Simulation summary

With ωB97M-V//r²SCAN+rVV10, we obtain for the reaction O-H* + HfI4 → O-HfI3* + HI at a full inhibitor layer of bis(dimethylamino)dimethylsilane (bound by SiMe2(NMe2)2 + H* → SiC4H12N* + C2H7N; 2.1 per nm²), less one molecule per cell, on a-SiO2 (4.1 OH/nm²) (1.45 nm² supercell) (remark: not checked against measurements; one patch of a glass that a learned potential made; the reference layer relaxed to a lower form; the slab has a lower form) a reaction energy from the separated reactants to the adsorbed products of -0.72 eV.

With PBEsol ΔSCF on r²SCAN+rVV10 geometries, we obtain for a Cl atom (bonded to 2 Zr of the surface; one of 2 alike) of the adsorbed product of the step HfCl3* → HfCl2* + Cl* (earlier: HfCl4 dissociates at its bond to Cl) on bare monoclinic-phase ZrO2 (-111) substrate (adsorbed at a surface density of 0.75 × 10¹⁴ per cm²) (remark: not checked against measurements; the product may have lower forms) a Cl 2p3/2 BE shift (reference: Cl attached to Hf in HfCl4 vapor) of -2.90 eV.

Calculations on a C atom (in C6H18N3Zr; bonded to 3 H and N; one of 6 alike) of the adsorbed product of the step O-H* + Zr(NMe2)4 → O-Zr(NMe2)3* + HNMe2 on hydroxylated wurtzite ZnO(0001) surface with 5.6 OH per nm² in bridge sites (adsorbed at a surface density of 0.92 × 10¹⁴ per cm²) with HSE06 ΔSCF on r²SCAN+rVV10 geometries (remark: its lab check passed, but had no case like this; the slab has an unscreened polarization field; the slab's own field lowers the top's lines by roughly 0.2 eV against the substrate's; the product may have lower forms) yield a binding energy Eb of the carbon 1s level with respect to the vacuum level of the surface without adsorbates (calibrated to one measured line) of 288.67 eV.

With r2SCAN, we obtain for O solute at an asymmetric Σ75 (3 -4 0)/(2 -11 10) boundary (θ = 52.2°) in BCC W (lowest arrangement found, 2.66 solute atoms per nm²) (remark: not checked against measurements; the solute changed the boundary's structure; a lower structure may exist) a Ē_seg per solute atom from the most stable bulk W site, negative if bound of -3.51 eV.

Calculations on the metathesis reaction SiHCl3 + Si2H6 → SiH2Cl2 + SiH3SiH2Cl in the gas phase with CCSD(T)//ωB97X-D3(BJ) (remark: not checked against measurements) yield a ΔH of reaction at 298 K of 8.7 kJ mol⁻¹.

With r²SCAN with semicore states, we obtain for an O atom (bonded to 2 In and 1 Ga at 1.82 to 2.15 Å) (the lower in coupling of 2 such) in amorphous In-Ga-O with In:Ga = 1:2 (non-defective cell, melt-quench realization 2) (remark: such values missed their lab check; a learned potential made the glass) a ¹⁷O C_Q of 4.07 MHz.

Calculations on an O atom (neighbours Ga at 1.87 Å (which has 4 O), Ga at 1.88 Å (4 O), In at 2.12 Å (4 O); 2.82 Å from the defect) at an O vacancy (charge +1; the missing O was bonded to 1 In, 1 Ga and 1 Zn; nearest metals Ga at 1.7 Å, In at 1.9 Å, Zn at 2.0 Å, Ga at 3.2 Å and Zn at 3.5 Å) in amorphous In-Ga-Zn oxide (In:Ga:Zn = 2:1:1) with HSE06 on r²SCAN geometries (remark: a learned potential made the glass; this form is never the stable one in HSE06) yield a s-projected atomic spin population (PAW sphere) of 0.006 electrons and an atomic p spin population (PAW sphere) of 0.045 electrons.

With rev-vdW-DF2, we obtain for Sc(C2H5)Cp2 adsorbed on Al/Sc-terminated Al3Sc(111) (remark: some starts fell apart, so it may be short-lived) a Sc–H bond length in the adsorbate of 2.09 Å and a longest C-C bond length in the adsorbate of 1.53 Å.

Calculations on an O atom (bonded to 4 In; 3.05 Å from the defect) at an O vacancy holding one H (charge -1; as H on metal; the missing O was bonded to 3 In; nearest metals In at 1.8 Å, In at 1.9 Å, In at 2.1 Å, Ga at 3.5 Å and In at 3.7 Å) in amorphous InGaZnO_x (In/Ga/Zn molar ratio 3/1/1) with LAK on r²SCAN geometries (remark: such values missed their lab check; a learned potential made the glass; it may ionize in a larger cell; metals trap two of the electrons, and in HSE06 such forms are almost never as stable as charge +1) yield a ¹⁷O C_Q of 1.31 MHz.

Calculations on the reaction O-H* + PCl3 → O-PCl2* + HCl on amorphous HfO2 with 6.7 OH per nm² (1.19 nm² cell) with r²SCAN+rVV10 (remark: one patch of a glass that a learned potential made; other bonds change too) yield a Bader partial charge on the reacting H atom in the transition-state structure of 0.62 e, a Bader partial charge on the reacting P atom in the transition-state structure of 1.54 e and a Bader partial charge on the reacting Cl atom in the transition-state structure of -0.54 e.

Calculations on interstitial H at the Σ3 (112)[1-10] symmetric tilt grain boundary in CsCl-type RhAl (most stable interstitial site, one solute atom per 0.87 nm²) with r2SCAN (remark: not checked against measurements) yield an energy of the segregated solute minus that of the solute at an interstitial site in bulk RhAl of -1.02 eV.

Calculations on Er_Al at the 180° (10-10) domain wall in wurtzite AlN (IDB* zigzag wall, q = 0, 93 Å² of wall per defect, wall kept planar as it moves) with HSE06 on r²SCAN+rVV10 geometries (remark: not checked against measurements) yield a domain-wall step barrier through the defect, easier direction of 3.217 eV, a barrier to the wall stepping through the defect in the less favourable direction of 3.342 eV, an overall migration barrier of the domain wall past the defect in the easier direction of 3.296 eV, an overall migration barrier of the domain wall past the defect in the harder direction of 3.342 eV and a ΔE‡ for motion of the undefected domain wall, same area of wall of 3.071 eV.

Calculations on the In(Pb) defect in tetragonal TiPbO3 with r²SCAN with HSE06 band edges (remark: the host's gap is unsure; this method missed its lab check) yield a (+/-) defect level above the top of the valence band of 2.04 eV and a (+/-) defect level below the bottom of the conduction band of 1.02 eV.

Calculations on a Ge dangling bond with two Ge and one Si back-bond near the SiO2/Si0.25Ge0.75(001) interface, the Si0.25Ge0.75 relaxed (0.5 Å into the Si0.25Ge0.75 from interface 2, total charge 0, reaction: Ge-H → bare Ge + H in a nearby bond) with RPBE + transition-state theory with a kT/h prefactor (remark: one path at one site in one model; the products have a lower arrangement; the same calculation in HSE06 missed its lab check) yield a zero-point-corrected log10 of the reverse reaction rate in s⁻¹ at 125 °C of 5.2 and a zero-point-corrected log10 of the reverse reaction rate in s⁻¹ at 400 °C of 8.6.

With optB86b-vdW, we obtain for a 4-layer stack of InSe in AbbA CaaC AccA CaaC stacking (anion positions in capital letters, lowest atomic plane first) (remark: not checked against measurements) a van der Waals gap between the facing atomic planes of layers 1 and 2 from the bottom of 3.011 Å, a van der Waals gap between the facing atomic planes of layers 2 and 3 from the bottom of 3.073 Å and a van der Waals gap between the facing atomic planes of layers 3 and 4 from the bottom of 3.076 Å.

Calculations on a threefold-coordinated Ga with a dangling bond, bonded to two As and one O, near the interface of Al2O3 on the Ga-terminated GaAs(001) surface (0.5 Å into the GaAs from interface 2, the lower cation-terminated (001) face of GaAs against Al2O3, total charge 0, reaction: Ga• + NH3 → Ga-NH2 + H) with r2SCAN (remark: one path at one site in one model; the released atom ends up bonded, not free; not checked against measurements) yield an ETS − E(DB⁰) − E(NH3, gas) of 1.00 eV and a final-state energy relative to the isolated neutral dangling bond and gas-phase NH3 of 0.61 eV.